At the r2SCAN+rVV10 level, a free-standing (011) film of 8 cation layers cut from polar orthorhombic (Pca21) ZrO2 (polar axis c, with 3 H2O taken up on each face per 38 Å² cell) (remark: not checked against measurements; includes the effect of the field from its faces' net charge) shows a surface excess energy per unit area relative to the parent crystal and gaseous H2O at 0 K, averaged over both sides of 0.039 J m-2 and an energy measured from the monoclinic (P21/c) bulk and a reservoir of free H2O at 0 K of 46.4 meV per cation.